crystal & system & theory & remark & transition-state interatomic distance of the W–F bond broken in the reaction [Å] & lower limit of the transition-state imaginary frequency [cm^-1] \\
\hline
Rh(111) clean surface & reaction WF5* → WF4* + F* (further dissociation; following WF6 → WF5* + F*; the grafted W is bonded to three Rh of the surface), periodic surface cell, 0.99 nm² & r2SCAN+rVV10 & r2SCAN+rVV10's magnetism here may be an artefact & 2.63 & 112 \\